| Crystal | Space group | System | Theory | Result |
|---|---|---|---|---|
| ZnMn2O3 | Imm2 | - | r²SCAN+U | ΔHf -1.87 eV atom⁻¹ |
| Ti4LaBa3O12 | Im-3m | - | r²SCAN | mean atomic volume 12.6 Å^3/atom |
| Zn2CuYb | Cmcm | - | r²SCAN | crystal density 8.87 g/cm³; E_hull (compound itself excluded from the hull) 14 meV/atom; cohesive energy (E_coh) 2.52 eV atom⁻¹; density of states at the Fermi level 0.71 per eV per atom |
| 2H-LiNbS2 | P63/mmc | - | r²SCAN+rVV10 | highest Γ-point phonon frequency without LO–TO splitting 443 cm^-1; frequency ω of the phonon with the highest infrared intensity 306 cm^-1; relative contribution of the strongest band to the total infrared intensity 50 %; integrated intensity of the strongest infrared band 612 km/mol per formula unit; volume-normalized sum of all IR mode intensities 19.41 km/mol per Å³ |
| Ca3Mn2W2O12 | P1 | - | r²SCAN+U | ΔHf -2.61 eV atom⁻¹ |
| In2PdRhMg2 | P-4m2 | spin-orbit: if heavy | r²SCAN | r2SCAN square-wire resistivity ρ (w = 8 nm, T = 300 K, any SOC correction included) 16.0 uOhm cm |
| RbK2AgAl4O8 | P212121 | - | HSE | calculated minimum direct band gap 4.39 eV |
| Ga2Nb4C(100) surface | Fd-3m | - | r²SCAN | surface energy γ 2.53 J m-2 |
| SnThN | P4/nmm | - | r²SCAN+rVV10 | largest plasma energy ħω_p along any direction 5.40 eV; plasma frequency anisotropy (ωp,max − ωp,min) 3.67 eV |
| SrB2C8 | C2/c | temperature: 300 | Boltzmann equation in r²SCAN | BTE-calculated mean phonon thermal conductivity κph at 300 K using the r²SCAN functional 51.43 W/(m K); lattice thermal conductivity along the least conductive direction at 300 K (r2SCAN) 6.32 W/(m K); maximum-to-minimum directional phonon thermal conductivity ratio at 300 K from the r²SCAN functional 13.0; mode-averaged phonon linewidth normalized by frequency at 300 K with the r2SCAN meta-GGA 0.9 %; fraction of the phonon thermal conductivity carried by interband tunneling at 300 K (r2SCAN BTE) 2.42 % |
| Sn2K2O3 | I2_13 | - | HSE | calculated band-gap energy 1.75 eV |
| NbKO2F2(010) surface | Ama2 | - | r²SCAN | ionisation energy 4.98 eV |
| ZrRu2Si | Fm-3m | temperature: 900, bands: hse06, carriers: holes, doping: 19 | strained cells' levels (r²SCAN, without spin-orbit coupling) | deformation potential E_def of the valence band 2.7 eV |
| Nb2O3F3 | C2/c | - | r²SCAN+rVV10 | ΔHf -3.15 eV atom⁻¹ |
| Se2S | C2 | temperature: 900, bands: hse06, carriers: electrons, doping: 19 | strained cells' stresses (r²SCAN) | longitudinal modulus M passed to AMSET 22 GPa |
| PaAsTe | P4/nmm | - | r²SCAN+D4 | crystal density 9.35 g/cm³; density of states at the Fermi level 0.732 per eV per atom |
| Sc2O(211) surface | Pn-3m | - | r²SCAN+rVV10 | surface energy γ 1.17 J m-2 |
| PaYO4 | I4_1/amd | - | r²SCAN | shear elastic modulus 88 GPa; modulus of elasticity 232 GPa |
| ErInO3 | P63cm | - | r²SCAN | B0 166 GPa |
| Ta2MgLiO4F | P-6c2 | temperature: 300 | Boltzmann equation in r²SCAN | BTE-calculated mean phonon thermal conductivity κph at 300 K using the r²SCAN functional 13.56 W/(m K); lattice thermal conductivity along the least conductive direction at 300 K (r2SCAN) 3.67 W/(m K); maximum-to-minimum directional phonon thermal conductivity ratio at 300 K from the r²SCAN functional 5; mode-averaged phonon linewidth normalized by frequency at 300 K with the r2SCAN meta-GGA 1.7 %; fraction of the phonon thermal conductivity carried by interband tunneling at 300 K (r2SCAN BTE) 4.01 % |
| W7V(310) surface | Im-3m | - | r²SCAN | surface energy γ 4.01 J m-2 |
| V4Ta2O9 | R-3c | - | r²SCAN+U | calculated Eg^SOC 1.19 eV |
| PdBa4Sb2 | I-42d | - | HSE | calculated minimum direct band gap 0.86 eV |
| Mo4Al3Ge5 | P1 | gap: HSE06 | r²SCAN, with independent particles | thickness needed to block 193 nm light to OD 3 30 nm; index of refraction of the film at 193 nm 2.25; film extinction coefficient at 193 nm 3.40 |
| Ti2N2F | I4/mmm | - | GGA-PBEsol | mean atomic volume 10.3 Å^3/atom |
| skutterudite Ir2Sn3Te3 | - | - | r²SCAN | B0 93 GPa |
| TiZr2S3Cl3 | Pmmn | - | r²SCAN+rVV10, from the optical spectrum | free-carrier plasma energy 2.79 eV |
| CuSi2N3 | Cmc2_1 | - | HSE | calculated minimum direct band gap 3.79 eV; crystal density 4.52 g/cm³; E_hull (compound itself excluded from the hull) 106 meV/atom |
| Mg2PbN | P63/mmc | - | r²SCAN | magnetic moment 0.00 μB per atom |
| ReZr2CN | P4/nmm | - | GGA-PBEsol | shear elastic modulus 170 GPa; modulus of elasticity 423 GPa |
| rock-salt SrTe | - | - | r²SCAN | high-frequency dielectric constant ε∞ (r2SCAN) 5.32 |
| Zn3(PO4)2 | C2 | bands: hse06, direction: fastest, kelvin: 600, field: 100, length: 50 | ensemble Monte Carlo (on r²SCAN's valleys corrected by HSE06) | maximum electron drift velocity (T = 600 K) 1.55 10⁷ cm/s; field strength at which the electron drift velocity rises to 90% of its maximum (T = 600 K) 840 kV/cm; drift velocity of electrons at 600 K in an electric field of 100 kV/cm 0.20 10⁷ cm/s; average electron energy at 100 kV/cm and 600 K 0.083 eV; mean electron velocity over the first 50 nm of travel (E = 100 kV/cm, T = 600 K) 0.19 10⁷ cm/s; Monte Carlo electron mobility along the field at 600 K 20 cm²/(V s) |